Calculated properties

Crystal  Case  Method  Remark  Result
a-Si$_{3}$N$_{4}$ slab terminated by NH$_{2}$ (4.3 nm⁻²) and NH (4.3 nm⁻²)  Ge2H6 adsorbed, 1.16 nm² cell  transition-state theory on optB88-vdW//r2SCAN+rVV10  not checked against measurements; one patch of a glass that a learned potential made; the slab has a lower form  activation energy for molecular desorption from the Arrhenius equation at 250 °C 0.44 eV; log10 of the first-order rate constant for molecular desorption in s⁻¹ at 150 °C 10.7; log10 of the first-order rate constant for molecular desorption in s⁻¹ at 250 °C 11.7; log10 of the first-order rate constant for molecular desorption in s⁻¹ at 350 °C 12.4; log10 of the first-order rate constant for molecular desorption in s⁻¹ at 450 °C 12.9
amorphous HfO$_{2}$ surface with an OH density of 6.7 nm⁻²  HfCl4 adsorbed on a full inhibitor layer of iodoethane (bound by EtI → C2H5* + I*; 1.7 per nm²), 1.19 nm² cell  transition-state theory on HSE06-D3(BJ)//r2SCAN+rVV10  not checked against measurements; one patch of a glass that a learned potential made; with estimated vibrations  activation energy for molecular desorption from the Arrhenius equation at 250 °C 1.89 eV; log10 of the first-order rate constant for molecular desorption in s⁻¹ at 150 °C -4.3; log10 of the first-order rate constant for molecular desorption in s⁻¹ at 250 °C 0.0; log10 of the first-order rate constant for molecular desorption in s⁻¹ at 350 °C 2.9
amorphous SiO2 with 4.1 OH per nm²  Mo(CO)6 adsorbed on a full inhibitor layer of HCOOH (bound by HCOOH + OH* → CHO2* + H2O; 4.1 per nm²), less one molecule per cell,, 1.45 nm² cell  transition-state theory on rev-vdW-DF2//r2SCAN+rVV10  not checked against measurements; one patch of a glass that a learned potential made; the slab has a lower form; with estimated vibrations  activation energy for molecular desorption from the Arrhenius equation at 250 °C 0.48 eV; log10 of the first-order rate constant for molecular desorption in s⁻¹ at 150 °C 10.7; log10 of the first-order rate constant for molecular desorption in s⁻¹ at 250 °C 11.8; log10 of the first-order rate constant for molecular desorption in s⁻¹ at 350 °C 12.6
clean (0001) surface of ruthenium  tricarbonyl(trimethylenemethane)ruthenium adsorbed on a full inhibitor layer of benzenethiol (bound by PhSH → C6H5* + S* + ½ H2; 1.9 per nm²), 1.57 nm² cell  transition-state theory on r2SCAN+rVV10  not checked against measurements; it binds more strongly between the inhibitors; rates may be too high at low temperature; with estimated vibrations  activation energy for molecular desorption from the Arrhenius equation at 250 °C 0.52 eV; log10(A$_{des}$ / s⁻¹) for molecular desorption at 250 °C 17.6; log10 of the first-order rate constant for molecular desorption in s⁻¹ at 150 °C 11.3; log10 of the first-order rate constant for molecular desorption in s⁻¹ at 250 °C 12.5
amorphous Al$_{2}$O$_{3}$ surface with an OH density of 7.2 nm⁻²  MoCl5 adsorbed on a full inhibitor layer of benzotriazole (bound by benzotriazole + OH* → C6H4N3* + H2O; 3.6 per nm²), less one molecule per cell,, 1.11 nm² cell  transition-state theory on optB88-vdW//r2SCAN+rVV10  not checked against measurements; one patch of a glass that a learned potential made; the slab has a lower form; with estimated vibrations  activation energy for molecular desorption from the Arrhenius equation at 400 °C 1.58 eV; log10 of the first-order rate constant for molecular desorption in s⁻¹ at 250 °C 3.6; log10 of the first-order rate constant for molecular desorption in s⁻¹ at 400 °C 7.0; log10 of the first-order rate constant for molecular desorption in s⁻¹ at 550 °C 9.1
bare W(110)  bis(2,4-dimethylpentadienyl)ruthenium adsorbed, 1.13 nm² cell  transition-state theory on r2SCAN+rVV10  crowded by its periodic images; the adsorbed molecule has a nearly broken bond  activation energy for molecular desorption from the Arrhenius equation at 250 °C 5.67 eV; log10(A$_{des}$ / s⁻¹) for molecular desorption at 250 °C 19.1; log10 of the first-order rate constant for molecular desorption in s⁻¹ at 150 °C -48.5; log10 of the first-order rate constant for molecular desorption in s⁻¹ at 250 °C -35.5; log10 of the first-order rate constant for molecular desorption in s⁻¹ at 350 °C -26.8; log10 of the first-order rate constant for molecular desorption in s⁻¹ at 450 °C -20.5